The band of the antisymmetric C-H stretch of CH3 bonded to N (4 modes per cell) at the reacting site after the step SiMe3(NMe2) → SiMe3* + NMe2* on clean Cu(110) surface (1.1 nm² cell) was studied in PBEsol (remark: such values missed their lab check in r2SCAN+rVV10; the product may have lower forms), where its intensity-weighted ⟨ν̃_harm⟩ equals 2924 cm⁻¹.
the reaction HCOOH* → HCO* + OH* on Ru(0001) precovered with 2.9 CH2CHCH2 per nm² (1.02 nm² cell) was studied in harmonic transition-state theory on r2SCAN+rVV10//rev-vdW-DF2 (remark: the same calculation in rev-vdW-DF2 missed its lab check on clean surfaces' barriers; an adsorbed state may be short-lived), where its log₁₀(k_−1/s⁻¹), reverse step, per site with θ = 1 for each reacting adsorbate, T = 300 °C equals 4.8.